We ran ωB97X-D3(BJ) on the entrance-channel complex of the protolysis TaCl5(g) + CH3C(O)OH(g) → Ta(CH3C(O)O)Cl4(g) + HCl(g) (singlet spin state) and found that its r(H–Cl) for the bond made in the reaction is 2.07 Å and its bond order (Mayer) of the H–Cl bond formed on going from reactants to products is 0.15.
We ran ωB97X-D3(BJ) on the saddle point for the gas-phase SnHCl + H2 → SnH2 + HCl protonolysis reaction (singlet PES) and found that its forming H–Cl bond length is 1.45 Å and its Mayer bond order of the forming H-Cl bond is 0.59.
When the pre-reaction complex of the gas-phase protolysis Hf(CH3O)Cl3 + CH3OH → Hf(CH3O)2Cl2 + HCl (singlet spin state) is calculated with ωB97X-D3(BJ), the r(H–Cl) for the bond made in the reaction is 2.64 Å and the bond order (Mayer) of the H–Cl bond formed on going from reactants to products is 0.02.
When the reactant complex of the gas-phase protolysis SnCl2 + (CH3)2NNH2 → Sn(CH3N(CH3)NH)Cl + HCl (singlet spin state) is calculated with ωB97X-D3(BJ), the r(H–Cl) for the bond made in the reaction is 2.57 Å and the bond order (Mayer) of the H–Cl bond formed on going from reactants to products is 0.05.
We ran ωB97X-D3(BJ) on the pre-reaction complex of the gas-phase protolysis Ta(CH3)3Cl2 + PH3 → Ta(CH3)3(PH2)Cl + HCl (singlet spin state) and found that its r(H–Cl) for the bond made in the reaction is 3.41 Å and its bond order (Mayer) of the H–Cl bond formed on going from reactants to products is 0.00.
When the gas-phase silylation reaction VOCl3 + SiHCl3 → VO(SiCl3)Cl2 + HCl is calculated with ωB97X-D3(BJ), the length of the newly formed H–Cl bond in the second product is 1.28 Å and the Mayer bond order of the second product's new hydrogen–chlorine bond is 0.99.